First-principles data

Br6PdPt [R-3] by SOGGA (remark: doubtful: a missing or small moment may come from starting with too little spin, or none; without LO-TO splitting) => ω_max(Γ) 213 cm⁻¹
AgCl4In [I-4], at 1.5 gigapascals by DFT (LDA) => lowest ω_opt(Γ) (< 0 if imaginary) 38.91 cm⁻¹
Al4P3As [P-4m2] by DFT (LDA) => calculated min. direct gap 1.387 eV
La2MgSr [Fm-3m] by MS-PBEl => calculated bandgap 0.00 eV